crystal & system & functional & result \\
\hline
[WO$_2$F$_3$(H$_2$O)]⁻(aq) & singlet with a distorted octahedral ligand arrangement & B3LYP-D4/C-PCM with no outer waters & length of the shortest W–F bond 1.932 Å; largest tungsten–fluorine bond distance 1.999 Å; shortest bond length from W to oxo 1.732 Å; longest bond length from W to oxo 1.746 Å; length of the W–O(aqua) bond 2.368 Å \\
[WOF$_4$(OH)]⁻(aq) & oct., spin mult. 1 & B3LYP-D4/C-PCM with no outer waters & length of the shortest W–F bond 1.914 Å; largest tungsten–fluorine bond distance 2.012 Å; W–oxo bond length 1.721 Å; W–O$_{OH}$ distance 1.895 Å \\